Simulation summary

Within r2SCAN+rVV10, rhombohedral BiSbSe3 (R3m, no. 160) is found to have a bulk modulus of 34 GPa.
Within r2SCAN meta-GGA, tetragonal Al8Re5 (I4/mmm, no. 139) is found to have a bulk modulus of 199 GPa.
Ni2GeTc2TeO14 (P-31c) was studied in r2SCAN+U+rVV10, where its bulk modulus equals 63 GPa.
Within r2SCAN meta-GGA, tetragonal Ti16PtSr15O48 (I4mm, no. 107) is found to have a bulk modulus of 147 GPa.
Within r2SCAN+rVV10, orthorhombic Sn4CdTe5 (Immm, no. 71) is found to have a bulk modulus of 48 GPa.
Within r2SCAN meta-GGA, orthorhombic GaMgBr3 (Pnma, no. 62) is found to have a bulk modulus of 13 GPa.
Within r2SCAN+rVV10, CsTaWN4 (P-3) is found to have a bulk modulus of 37 GPa.
Within r2SCAN+rVV10, tetragonal SnMgN2 (P-4m2, no. 115) is found to have a bulk modulus of 140 GPa.
P-phase NbNaO3 was studied in r2SCAN meta-GGA, where its bulk modulus equals 119 GPa. Measurements on it find a bulk modulus of 157.5 GPa (298 K).
Within r2SCAN+rVV10, CaYSi2Te6 (P-1) is found to have a bulk modulus of 36 GPa.
Within r2SCAN meta-GGA, orthorhombic CdYTlS3 (Cmcm, no. 63) is found to have a bulk modulus of 31 GPa.
Within r2SCAN meta-GGA, cubic ReN (Pm-3m, no. 221) is found to have a bulk modulus of 397 GPa.
rhombohedral Hf3Au4O8 (R-3m, no. 166) was studied in r2SCAN meta-GGA, where its bulk modulus equals 130 GPa.
LaSiO3F (P-62c) was studied in r2SCAN meta-GGA, where its bulk modulus equals 115 GPa.
Within r2SCAN+rVV10, orthorhombic SnGaZnAs3 (Imm2, no. 44) is found to have a bulk modulus of 67 GPa.
Within r2SCAN meta-GGA, monoclinic InHgKRb2TeS3 (P2_1/c, no. 14) is found to have a bulk modulus of 18 GPa.
Within r2SCAN meta-GGA, monoclinic Nb7LaO12 (P2_1/c, no. 14) is found to have a bulk modulus of 181 GPa.
Within r2SCAN meta-GGA, tetragonal PaSmO4 (I4_1/amd, no. 141) is found to have a bulk modulus of 208 GPa.
Na2Si3O7 (C2/c) was studied in r2SCAN meta-GGA, where its bulk modulus equals 112 GPa.
trigonal Al3Ni2Mn (P-3m1, no. 164) was studied in r2SCAN meta-GGA, where its bulk modulus equals 142 GPa.
A15 SnTa3 was studied in DFT (PBEsol), where its bulk modulus equals 193 GPa.
tetragonal MgS (P4mm, no. 99) was studied in r2SCAN meta-GGA, where its bulk modulus equals 72 GPa. In the lab, MgS (Fm-3m) shows a bulk modulus of 78.9 GPa.
Within r2SCAN+rVV10, monoclinic TlCoO4H2 (Cm, no. 8) is found to have a bulk modulus of 110 GPa.
Within r2SCAN+rVV10, Sr2CaO3 (C2/m) is found to have a bulk modulus of 103 GPa.
Within r2SCAN meta-GGA, monoclinic Sr2PtO2H2S2 (C2/m, no. 12) is found to have a bulk modulus of 49 GPa.
BaLaF5 (P63/mmc) was studied in r2SCAN+U, where its bulk modulus equals 92 GPa.
Within r2SCAN meta-GGA, triclinic RuRhIn2Ni4O12 (P1, no. 1) is found to have a bulk modulus of 186 GPa.
Within r2SCAN meta-GGA, triclinic Zr10Hf5YLiO30 (P1, no. 1) is found to have a bulk modulus of 184 GPa.
Hf6Ga3Ge6SiTe2 (Imm2) was studied in r2SCAN+rVV10, where its bulk modulus equals 97 GPa.
Within r2SCAN meta-GGA, triclinic ordered MnCoGe0.5Si0.5 (P1, no. 1) is found to have a bulk modulus of 157 GPa.
Within r2SCAN meta-GGA, tetragonal PdBaGe3 (I4mm, no. 107) is found to have a bulk modulus of 75 GPa.
LuPa3N4 (Cmmm) was studied in r2SCAN meta-GGA, where its bulk modulus equals 219 GPa.